Computed values

amorphous Ga-Zn oxide (Ga:Zn = 5:1), Ga atom (bonded to 4 O; to 5 O without the defect; 2.30 Å from the defect) at an O vacancy (charge 0; the missing O was bonded to 3 Ga; nearest metals Ga at 1.6 Å, Ga at 1.6 Å, Ga at 2.3 Å, Ga at 3.3 Å and Ga at 3.7 Å) / r2SCAN (remark: not checked against measurements; a learned potential made the glass; with the core hole its sign may differ) / initial-state Ga 1s binding-energy shift (relative to its element's mean in the defect-free film) -0.04 eV / initial-state Ga 1s binding-energy shift (relative to the same atom without the defect) 0.17 eV
amorphous InGaZnO4 of low density (5.24 g/cm³), Ga atom (bonded to 4 O; 2.24 Å from the defect) at an O vacancy (charge +2; the missing O was bonded to 1 In and 2 Ga; nearest metals Ga at 1.9 Å, Ga at 2.2 Å, In at 2.7 Å, Ga at 3.2 Å and Zn at 3.5 Å) / r2SCAN (remark: not checked against measurements; a learned potential made the glass; without the cell's charged background, about 0.2 eV higher per unit of positive charge; with the core hole its sign may differ) / initial-state Ga 1s binding-energy shift (relative to its element's mean in the defect-free film) 0.40 eV / initial-state Ga 1s binding-energy shift (relative to the same atom without the defect) 0.56 eV
non-crystalline In–Ga–Zn oxide with [In]:[Ga]:[Zn] = 1:4:1, Ga atom (bonded to 4 O; to 5 O without the defect; 3.82 Å from the defect) at an O vacancy (charge +2; the missing O was bonded to 3 Ga; nearest metals Ga at 1.8 Å, Ga at 2.1 Å, Ga at 2.3 Å, In at 2.8 Å and Ga at 3.3 Å) / r2SCAN (remark: not checked against measurements; a learned potential made the glass; includes a lasting rearrangement of the glass; without the cell's charged background, about 0.2 eV higher per unit of positive charge; with the core hole its sign may differ) / initial-state Ga 1s binding-energy shift (relative to its element's mean in the defect-free film) 0.38 eV / initial-state Ga 1s binding-energy shift (relative to the same atom without the defect) 0.19 eV
non-crystalline In–Ga–Zn oxide with [In]:[Ga]:[Zn] = 4:2:3, Ga atom (neighbours O at 1.79, 1.81, 1.87 and 1.88 Å; nearest metal Ga at 2.94 Å; 2.78 Å from the defect) at interstitial H (charge +1; as a hydroxyl; nearest metals Zn at 2.5 Å, Zn at 2.5 Å, In at 2.5 Å, Ga at 2.8 Å and Ga at 2.8 Å) / r2SCAN (remark: not checked against measurements; a learned potential made the glass; without the cell's charged background, about 0.2 eV higher per unit of positive charge; with the core hole its sign may differ) / initial-state Ga 1s binding-energy shift (relative to its element's mean in the defect-free film) 0.10 eV / initial-state Ga 1s binding-energy shift (relative to the same atom without the defect) 0.46 eV
a-Ga2O3, Ga atom (bonded to 4 O; to 5 O without the defect; 3.17 Å from the defect) at an O vacancy (charge +2; the missing O was bonded to 3 Ga; nearest metals Ga at 2.1 Å, Ga at 2.4 Å, Ga at 3.0 Å, Ga at 3.2 Å and Ga at 3.5 Å) / r2SCAN (remark: not checked against measurements; a learned potential made the glass; the structure isn't a minimum in HSE06; includes a lasting rearrangement of the glass; without the cell's charged background, about 0.2 eV higher per unit of positive charge; with the core hole its sign may differ) / initial-state Ga 1s binding-energy shift (relative to its element's mean in the defect-free film) 0.64 eV / initial-state Ga 1s binding-energy shift (relative to the same atom without the defect) 0.11 eV
a-Ga-Zn-O (cation ratio Ga:Zn = 2:1), Ga atom (bonded to 4 O; 3.94 Å from the defect) at an O vacancy holding one H (charge +1; as H on metal; the missing O was bonded to 3 Ga; nearest metals Ga at 1.8 Å, Ga at 2.0 Å, Ga at 2.3 Å, Ga at 3.3 Å and Zn at 3.4 Å) / r2SCAN (remark: not checked against measurements; a learned potential made the glass; without the cell's charged background, about 0.2 eV higher per unit of positive charge; with the core hole its sign may differ) / initial-state Ga 1s binding-energy shift (relative to its element's mean in the defect-free film) -0.09 eV / initial-state Ga 1s binding-energy shift (relative to the same atom without the defect) -0.02 eV
non-crystalline In–Ga–Zn oxide with [In]:[Ga]:[Zn] = 5:1:6, Ga atom (bonded to 4 O; 3.91 Å from the defect) at an O vacancy holding two H (charge 0; as two H on metals; the missing O was bonded to 1 In and 3 Zn; nearest metals Zn at 1.9 Å, Zn at 1.9 Å, In at 2.1 Å, Zn at 2.2 Å and In at 3.6 Å) / r2SCAN (remark: not checked against measurements; a learned potential made the glass; with the core hole its sign may differ) / initial-state Ga 1s binding-energy shift (relative to its element's mean in the defect-free film) 0.14 eV / initial-state Ga 1s binding-energy shift (relative to the same atom without the defect) -0.04 eV
amorphous In-Ga oxide (In:Ga = 1:2), Ga atom (bonded to 6 O; 3.71 Å from the defect) at an O vacancy holding one H (charge -1; as H on metal; the missing O was bonded to 2 In and 1 Ga; nearest metals Ga at 1.5 Å, In at 2.0 Å, In at 2.4 Å, Ga at 3.0 Å and Ga at 3.4 Å) / r2SCAN (remark: not checked against measurements; a learned potential made the glass; metals trap two of the electrons, and in HSE06 such forms are almost never as stable as charge +1; without the cell's charged background, about 0.2 eV higher per unit of positive charge; with the core hole its sign may differ) / initial-state Ga 1s binding-energy shift (relative to its element's mean in the defect-free film) -0.41 eV / initial-state Ga 1s binding-energy shift (relative to the same atom without the defect) 0.00 eV
non-crystalline In–Ga–Zn oxide with [In]:[Ga]:[Zn] = 1:1:2, Ga atom (bonded to 4 O; 3.96 Å from the defect) at interstitial H (charge -1; as H on metal; nearest metals Ga at 1.6 Å, Ga at 2.4 Å, In at 2.4 Å, Zn at 2.5 Å and Zn at 3.2 Å) / r2SCAN (remark: not checked against measurements; a learned potential made the glass; usually not the lowest form at this charge; without the cell's charged background, about 0.2 eV higher per unit of positive charge; with the core hole its sign may differ) / initial-state Ga 1s binding-energy shift (relative to its element's mean in the defect-free film) -0.24 eV / initial-state Ga 1s binding-energy shift (relative to the same atom without the defect) -0.06 eV
non-crystalline In–Ga–Zn oxide with [In]:[Ga]:[Zn] = 1:3:6, Ga atom (bonded to 4 O; to 5 O without the defect; 2.27 Å from the defect) at an O vacancy (charge +2; the missing O was bonded to 1 Ga and 3 Zn; nearest metals Zn at 2.1 Å, Ga at 2.3 Å, Zn at 2.5 Å, Zn at 2.6 Å and Zn at 3.1 Å) / r2SCAN (remark: not checked against measurements; a learned potential made the glass; includes a lasting rearrangement of the glass; without the cell's charged background, about 0.2 eV higher per unit of positive charge; with the core hole its sign may differ) / initial-state Ga 1s binding-energy shift (relative to its element's mean in the defect-free film) -0.08 eV / initial-state Ga 1s binding-energy shift (relative to the same atom without the defect) -0.32 eV
a-In-Ga-O (cation ratio In:Ga = 1:1), Ga atom (bonded to 4 O; 2.35 Å from the defect) at an O vacancy (charge +2; the missing O was bonded to 1 In and 2 Ga; nearest metals Ga at 2.3 Å, Ga at 2.3 Å, Ga at 2.6 Å, Ga at 2.8 Å and In at 3.1 Å) / r2SCAN (remark: not checked against measurements; a learned potential made the glass; without the cell's charged background, about 0.2 eV higher per unit of positive charge; with the core hole its sign may differ) / initial-state Ga 1s binding-energy shift (relative to its element's mean in the defect-free film) 0.07 eV / initial-state Ga 1s binding-energy shift (relative to the same atom without the defect) 0.17 eV
a-In-Ga-O (cation ratio In:Ga = 3:1), Ga atom (bonded to 4 O; 3.38 Å from the defect) at an O vacancy holding two H (charge +2; as one H on metal and a hydroxyl; the missing O was bonded to 1 In and 2 Ga; nearest metals Ga at 1.7 Å, Ga at 2.2 Å, In at 2.4 Å, In at 3.2 Å and Ga at 3.4 Å) / r2SCAN (remark: not checked against measurements; a learned potential made the glass; includes a lasting rearrangement of the glass; without the cell's charged background, about 0.2 eV higher per unit of positive charge; with the core hole its sign may differ) / initial-state Ga 1s binding-energy shift (relative to its element's mean in the defect-free film) -0.11 eV / initial-state Ga 1s binding-energy shift (relative to the same atom without the defect) 0.10 eV